First-principles data

| formula | system | functional | remark | result |
|---|---|---|---|---|
| gaseous YCp3⁺ | doublet, cation of: tris(cyclopentadienyl)yttrium | ωB97X-D3(BJ) | - | Hirshfeld charge on Y 0.54 e; least positive Hirshfeld charge on one cyclopentadienyl ligand 0.15 e; most positive Hirshfeld charge on one cyclopentadienyl ligand 0.17 e; spin population (Hirshfeld) of the yttrium atom -0.03; lowest Hirshfeld spin population on one cyclopentadienyl ligand 0.33; highest Hirshfeld spin population on one cyclopentadienyl ligand 0.37 |
| gaseous Y(SH)2⁺ | singlet, cation of: bis(sulfanyl)yttrium | ωB97X-D3(BJ) | - | Hirshfeld charge on Y 1.19 e; sum of Hirshfeld atomic charges within each sulfanyl group -0.09 e |
| gaseous YCl3⁺ | doublet, cation of: yttrium trichloride | ωB97X-D3(BJ) | - | Hirshfeld charge on Y 1.11 e; least positive Hirshfeld charge at a single Cl center -0.17 e; maximum Hirshfeld partial charge among the Cl atoms 0.03 e; spin population (Hirshfeld) of the yttrium atom 0.00; lowest Hirshfeld spin population among the chlorine atoms 0.00; maximum Hirshfeld atomic spin population for Cl 0.50 |
| gaseous YCl3(C2H4)⁺ | doublet, in loosely held pieces, cation of: trichloro(ethylene)yttrium | ωB97X-D3(BJ) | DFT may falsely share the charge between the ion's pieces | Hirshfeld charge on Y 0.96 e; least positive Hirshfeld charge at a single Cl center -0.22 e; maximum Hirshfeld partial charge among the Cl atoms -0.04 e; spin population (Hirshfeld) of the yttrium atom 0.02; lowest Hirshfeld spin population among the chlorine atoms 0.00; maximum Hirshfeld atomic spin population for Cl 0.27 |
| gaseous Y(MeCp)2⁻ | singlet, anion of: bis(methylcyclopentadienyl)yttrium | ωB97X-D3(BJ) | - | Hirshfeld charge on Y -0.06 e; Hirshfeld charge on each methylcyclopentadienyl ligand -0.47 e |
| gaseous YCl2(NHMe)⁻ | doublet, anion of: dichloro(methylamido)yttrium | ωB97X-D3(BJ) | - | Hirshfeld charge on Y 0.17 e; Hirshfeld partial charge on each chlorine atom -0.41 e; Hirshfeld charge on the methylamido ligand -0.36 e; spin population (Hirshfeld) of the yttrium atom 0.93; Hirshfeld spin on each Cl 0.02; Hirshfeld spin population on the methylamido ligand 0.03 |
| gaseous YCl3(OMe2)⁺ | doublet, cation of: trichloro(dimethyl ether)yttrium | ωB97X-D3(BJ) | - | Hirshfeld charge on Y 0.84 e; least positive Hirshfeld charge at a single Cl center -0.23 e; maximum Hirshfeld partial charge among the Cl atoms -0.01 e; Hirshfeld charge on the dimethyl ether ligand 0.42 e; spin population (Hirshfeld) of the yttrium atom 0.01; lowest Hirshfeld spin population among the chlorine atoms 0.00 |
| gaseous Y(vinyl)Cl2⁺ | doublet, rearranged, cation of: dichloro(vinyl)yttrium | ωB97X-D3(BJ) | - | Hirshfeld charge on Y 1.03 e; Hirshfeld partial charge on each chlorine atom -0.20 e; spin population (Hirshfeld) of the yttrium atom 0.09; Hirshfeld spin on each Cl 0.01 |
| gaseous YBr2⁺ | singlet, cation of: yttrium dibromide | ωB97X-D3(BJ) | - | Hirshfeld charge on Y 1.21 e; Hirshfeld partial charge on each bromine atom -0.10 e |